DFT results

GGA-PBEsol run on Nb₃ZrSi₂Sn₂ (space group #187) finished: volume = 19.3 Å³/atom
PET-OMat-S (machine-learned potential) run on IrFeNd₂O₆ (space group #123) finished: volume = 12.4 Å³/atom
SevenNet-l3i5 (machine-learned potential) run on Ni₅Co₃Si₄ (space group #156) finished: volume = 10.9 Å³/atom
r²SCAN run on Ba₅As₃ (space group #193), +3% (0001) biaxial strain finished: volume = 39.0 Å³/atom
PET-OMat-S (machine-learned potential) run on CuAuBa₂As₂ (space group #187), under 4 GPa pressure finished: volume = 25.4 Å³/atom
HSE06+D3 run on Sb₄SSe₃Te₂ (space group #160), -3% (0001) biaxial strain finished: volume = 27.3 Å³/atom
TPSSh run on SnSrCu₂Se₄ (space group #121) finished: volume = 24.8 Å³/atom
r²SCAN run on Ir₃FeV₂ (space group #65) (remark: doubtful) finished: volume = 13.5 Å³/atom
r²SCAN run on Ag₃Au₂Ca₂ (space group #12) finished: volume = 21.8 Å³/atom
HSE run on Sc8ZrN6 (space group R-3), at 4.5 GPa finished: volume = 13.7 Å³/atom
DFT-LDA run on MgGeO2 (space group I4mm) finished: volume = 14.3 Å³/atom
GGA-PBEsol run on ZnHg₂Mg₃Te₆ (space group #8) finished: volume = 32.7 Å³/atom